DFT results

Within DD-r2SCAN, the Fᵢ–Cᵢ complex in 4H-SiC (lowest-energy configuration for each charge state) (remark: the spin is unsure; not checked against measurements) is found to have a (2-/1-) level relative to the valence band maximum of 2.69 eV, a d(ET − EV)/dp, -1/-2 level of 4 meV/GPa and a linear pressure coefficient of E_CBM − ε(-1/-2) of -1 meV/GPa.
Within DD-r2SCAN, S on C's site in C [Fd-3m] (net spin 0 μB at charge +2 and 1 μB at charge +1) is found to have a (1+/2+) level relative to the valence band maximum of 2.55 eV and a (1+/2+) level's depth below the conduction band minimum of 3.04 eV.
Within r2SCAN with HSE06 band edges, a Pt_Si center in zircon (ZrSiO₄) (remark: spin-orbit coupling matters here, and is left out; less sure for a partly filled d or f shell; the host's gap may be too narrow) is found to have a (2-/1-) level relative to the valence band maximum of 3.97 eV and a (2-/1-) level's depth below the conduction band minimum of 2.48 eV.
Within DFT-HSE06, the Hᵢ–Ga_Mg complex in B1 MgO (lowest-energy configuration for each charge state) (remark: not checked against measurements) is found to have a (2-/0) level relative to the valence band maximum of 6.24 eV, a d(ET − EV)/dp, 0/-2 level of 45 meV/GPa and a linear pressure coefficient of E_CBM − ε(0/-2) of 19 meV/GPa.
In on Mg's site in Mg3CdTe4 [P-43m] (an ordered alloy) was studied in DFT-HSE06 (remark: spin-orbit coupling matters here, and is left out; a charge may not be stable; the host's gap may be too narrow; this method missed its lab check), where its (0/1+) level relative to the valence band maximum equals 2.26 eV, its (0/1+) level's depth below the conduction band minimum equals 0.50 eV, its (1-/0) level relative to the valence band maximum equals 2.28 eV and its (1-/0) level's depth below the conduction band minimum equals 0.47 eV.
Within DFT-HSE06, Co on Dy's site in cubic Dy2O3 (on the 8a site with 6 O neighbours at a mean 2.28 Å) (remark: less sure for a partly filled d or f shell; a charge may not be stable; the host's gap may be too narrow; this method missed its lab check) is found to have a (1+/2+) level relative to the valence band maximum of 0.25 eV, a (1+/2+) level's depth below the conduction band minimum of 5.21 eV, a (2-/1-) level relative to the valence band maximum of 5.36 eV and a (2-/1-) level's depth below the conduction band minimum of 0.10 eV.
Within DFT-HSE06, C on O's site in tetragonal PbTiO3 [P4mm] (on the 2c site with 2 Ti neighbours at a mean 1.97 Å) (remark: an unsure finite-size correction; the host's gap is unsure) is found to have a (4+/6+) level relative to the valence band maximum of 1.41 eV and a (4+/6+) level's depth below the conduction band minimum of 1.70 eV.
The W_Hf–Si_Hf complex in monoclinic HfO₂ (net magnetization 1 μB (q = +3), 0 μB (q = +2)) was studied in HISS (remark: the same atoms are lower as another defect; the host itself traps this carrier about as well; this method missed its lab check), where its (2+/3+) level relative to the valence band maximum equals 0.65 eV and its (2+/3+) level's depth below the conduction band minimum equals 5.93 eV.